DFT results

| Compound | Symmetry | Method | Formation energy [eV per atom] |
|---|---|---|---|
| orthorhombic In$_{4}$PAs$_{3}$ | Amm2, #38 | r²SCAN+rVV10 | -0.35 |